Simulation summary

ZnB2Se4 in Pban by Meep, on r2SCAN+rVV10 with the gap of HSE06 -> metalens zone efficiency at 532 nm 54 %
TiSnWO6 in P21/c by Meep, on r2SCAN with the gap of HSE06 -> metalens zone efficiency at 532 nm 25 %
WTa2TiTl2O11 in C2/c by Meep, on r2SCAN with the gap of HSE06 -> metalens zone efficiency at 532 nm 79 %
Ta3TiAu3O11 in R-3c by Meep, on r2SCAN with the gap of HSE06 -> metalens zone efficiency at 532 nm 28 %
W2SnTi2PbO12 in Pc by Meep, on r2SCAN with the gap of HSE06 -> metalens zone efficiency at 532 nm 72 %
SrBa2Te3 in Immm by Meep, on r2SCAN with the gap of HSE06 -> metalens zone efficiency at 532 nm 63 %
Ti2LaCaO5N in Pc by Meep, on r2SCAN with the gap of HSE06 -> metalens zone efficiency at 532 nm 68 %
WSb2O6 in Fmm2 by Meep, on r2SCAN with the gap of HSE06 -> metalens zone efficiency at 532 nm 46 %
SrTi2SnO6 in R3m by Meep, on r2SCAN with the gap of HSE06 -> metalens zone efficiency at 532 nm 62 %
WTa2ZrTl2O11 in P-1 by Meep, on r2SCAN with the gap of HSE06 -> metalens zone efficiency at 532 nm 69 %
NbZrO3N in P-1 by Meep, on r2SCAN with the gap of HSE06 -> metalens zone efficiency at 532 nm 68 %
SrLaTiN3 in P4/nmm by Meep, on r2SCAN with the gap of HSE06 -> metalens zone efficiency at 532 nm 19 %
TiHfPb2O6 in R3 by Meep, on r2SCAN with the gap of HSE06 -> metalens zone efficiency at 532 nm 40 %
Zn2SiSe4 in I-42m by Meep, on r2SCAN+rVV10 with the gap of HSE06 -> metalens zone efficiency at 532 nm 69 %
ordered Al2Se0.5S2.5 in C2 by Meep, on r2SCAN with the gap of HSE06 -> metalens zone efficiency at 532 nm 70 %
Ti2HfO6 in P42/mnm by Meep, on r2SCAN with the gap of HSE06 -> metalens zone efficiency at 532 nm 52 %
HfNbO3N in P21 by Meep, on r2SCAN with the gap of HSE06 -> metalens zone efficiency at 532 nm 63 %